Simulation summary

At the PBEsol + transition-state theory with r²SCAN vibrations level, the Si vacancy on Si-terminated fluorite NiSi2(111) (unreconstructed surface, lowest-energy termination) (remark: the same calculation in r2SCAN missed its lab check on pure metals' adatoms; which defect holds an off-stoichiometry is unsure; this ideal face wouldn't be stable in equilibrium) shows a log10 of the surface mass-transport diffusivity δD in cm³/s at 100 °C (stoichiometric crystal) of -33.9, a log10 of the surface mass-transport diffusivity δD in cm³/s at 300 °C (stoichiometric crystal) of -25.4 and a log10 of the surface mass-transport diffusivity δD in cm³/s at 400 °C (stoichiometric crystal) of -23.0.